First-principles data

Crystal, Symmetry, expt., Theory, Result
Zr3AlN, "Cmcm, #63", -, r2SCAN, volumetric mass density 5.97 g/cm^3; signed distance to the hull of all other phases (positive above) -44 meV per atom; cohesive energy (E_coh) 6.18 eV atom⁻¹; electronic DOS g(EF) 0.51 per eV per atom
LiAgTiF6, "P-31c, #163", -, r2SCAN+rVV10, volumetric mass density 3.97 g/cm^3; signed distance to the hull of all other phases (positive above) 16 meV per atom; cohesive energy (E_coh) 4.73 eV atom⁻¹
Ag4Zn7In4SbTe16, "I-4, #82", -, HSEsol, volumetric mass density 5.83 g/cm^3; signed distance to the hull of all other phases (positive above) 79 meV per atom
Ra2ErO3Cl, "P4/nmm, #129", -, r2SCAN, volumetric mass density 7.83 g/cm^3; signed distance to the hull of all other phases (positive above) -37 meV per atom
Y2CoSi2, "C2/m, #12", -, r2SCAN, volumetric mass density 5.15 g/cm^3; signed distance to the hull of all other phases (positive above) 18 meV per atom; cohesive energy (E_coh) 5.23 eV atom⁻¹; electronic DOS g(EF) 0.52 per eV per atom
Nd3Te4, I-43d, "density = 7.41 g/cm³ (cubic, theoretical density)", r2SCAN, volumetric mass density 7.17 g/cm^3; signed distance to the hull of all other phases (positive above) 60 meV per atom; electronic DOS g(EF) 0.69 per eV per atom
HoSeBr, "Pmmn, #59", -, HSE06+D3, volumetric mass density 6.21 g/cm^3; signed distance to the hull of all other phases (positive above) 29 meV per atom
PrHfPt, "P4/nmm, #129", -, r2SCAN, volumetric mass density 11.37 g/cm^3; signed distance to the hull of all other phases (positive above) -65 meV per atom; electronic DOS g(EF) 0.75 per eV per atom
tristrontium silicate (Sr3SiO5), "I4/mcm, #140", -, r2SCAN+rVV10, volumetric mass density 4.90 g/cm^3; signed distance to the hull of all other phases (positive above) 6 meV per atom; cohesive energy (E_coh) 6.05 eV atom⁻¹
Hf2Ti3Ge4, "P21/c, #14", -, r2SCAN, volumetric mass density 8.70 g/cm^3; signed distance to the hull of all other phases (positive above) -58 meV per atom; cohesive energy (E_coh) 5.52 eV atom⁻¹; electronic DOS g(EF) 0.60 per eV per atom
Dy6WO12, "R-3, #148", -, r2SCAN, volumetric mass density 8.77 g/cm^3; signed distance to the hull of all other phases (positive above) -20 meV per atom
Y16Hf15GeO56, "R-3m, #166", -, r2SCAN, volumetric mass density 7.43 g/cm^3; signed distance to the hull of all other phases (positive above) 33 meV per atom; cohesive energy (E_coh) 7.46 eV atom⁻¹
CuAgZn2, "P4/mmm, #123", -, r2SCAN, volumetric mass density 8.98 g/cm^3; signed distance to the hull of all other phases (positive above) 24 meV per atom; cohesive energy (E_coh) 2.50 eV atom⁻¹; electronic DOS g(EF) 0.22 per eV per atom
MgHf2N3, P-3m1, -, r2SCAN, volumetric mass density 10.35 g/cm^3; signed distance to the hull of all other phases (positive above) 38 meV per atom; cohesive energy (E_coh) 6.54 eV atom⁻¹; electronic DOS g(EF) 0.16 per eV per atom
Sc4As3Se, "Cmmm, #65", -, PBEsol, volumetric mass density 5.08 g/cm^3; signed distance to the hull of all other phases (positive above) 1 meV per atom; electronic DOS g(EF) 0.24 per eV per atom
Hf5ZrN4, "C2/m, #12", -, r2SCAN, volumetric mass density 12.33 g/cm^3; signed distance to the hull of all other phases (positive above) 76 meV per atom; cohesive energy (E_coh) 7.20 eV atom⁻¹; electronic DOS g(EF) 0.42 per eV per atom
1T-hafnium diselenide, "P-3m1, #164", density = 7.46 g/cm³, optB86b-vdW, volumetric mass density 7.49 g/cm^3; signed distance to the hull of all other phases (positive above) -164 meV per atom
Ga2GeS, "I-42d, #122", -, r2SCAN, volumetric mass density 4.59 g/cm^3; signed distance to the hull of all other phases (positive above) 11 meV per atom; cohesive energy (E_coh) 3.51 eV atom⁻¹
defect chalcopyrite CdAl2Se4, I-4, "density = 4.54 g/cm³ (tetragonal, chalcopyrite type, calculated from X-ray cell)", r2SCAN+rVV10, volumetric mass density 4.48 g/cm^3; signed distance to the hull of all other phases (positive above) -21 meV per atom; cohesive energy (E_coh) 3.76 eV atom⁻¹
Th2Au2In, "P4/mbm, #127", -, r2SCAN, volumetric mass density 12.57 g/cm^3; signed distance to the hull of all other phases (positive above) -16 meV per atom; cohesive energy (E_coh) 4.93 eV atom⁻¹; electronic DOS g(EF) 0.70 per eV per atom
Cu2CdSiSeS3, "Cm, #8", -, r2SCAN, volumetric mass density 4.63 g/cm^3; signed distance to the hull of all other phases (positive above) 14 meV per atom; cohesive energy (E_coh) 3.70 eV atom⁻¹
kagome-staircase manganese orthovanadate, -, -, r2SCAN, volumetric mass density 4.33 g/cm^3; signed distance to the hull of all other phases (positive above) -13 meV per atom; cohesive energy (E_coh) 5.58 eV atom⁻¹
Ca2NiTeO6, "P21/c, #14", -, r2SCAN+U+rVV10, volumetric mass density 5.23 g/cm^3; signed distance to the hull of all other phases (positive above) -21 meV per atom
Cu2HgIn2S5, "Cm, #8", -, r2SCAN, volumetric mass density 5.39 g/cm^3; signed distance to the hull of all other phases (positive above) 13 meV per atom; cohesive energy (E_coh) 3.32 eV atom⁻¹
LiMoS2, "P-1, #2", -, r2SCAN, volumetric mass density 4.50 g/cm^3; signed distance to the hull of all other phases (positive above) 12 meV per atom; cohesive energy (E_coh) 4.42 eV atom⁻¹
hexagonal barium cobaltite, -, density = 6.1 g/cm³ (BaNiO3 type), r2SCAN, volumetric mass density 6.22 g/cm^3; cohesive energy (E_coh) 5.11 eV atom⁻¹; electronic DOS g(EF) 0.495 per eV per atom
NiGeO3, "R-3, #148", -, r2SCAN+U+rVV10, volumetric mass density 6.23 g/cm^3; signed distance to the hull of all other phases (positive above) 24 meV per atom
lithium orthotantalate (Li3TaO4), "P2/c, #13", -, r2SCAN, volumetric mass density 5.92 g/cm^3; signed distance to the hull of all other phases (positive above) -23 meV per atom; cohesive energy (E_coh) 5.71 eV atom⁻¹
double perovskite Sr2InTaO6, -, -, r2SCAN, volumetric mass density 7.01 g/cm^3; signed distance to the hull of all other phases (positive above) -42 meV per atom; cohesive energy (E_coh) 6.08 eV atom⁻¹
CrOs3, P63/mmc, -, r2SCAN, volumetric mass density 19.11 g/cm^3; signed distance to the hull of all other phases (positive above) 60 meV per atom; cohesive energy (E_coh) 6.90 eV atom⁻¹; electronic DOS g(EF) 0.83 per eV per atom
Ca4TiN4, "P-1, #2", -, r2SCAN+rVV10, volumetric mass density 3.14 g/cm^3; signed distance to the hull of all other phases (positive above) -51 meV per atom; cohesive energy (E_coh) 5.07 eV atom⁻¹
CaAs2P, "P-1, #2", -, r2SCAN, volumetric mass density 4.09 g/cm^3; cohesive energy (E_coh) 3.50 eV atom⁻¹; electronic DOS g(EF) 0.006 per eV per atom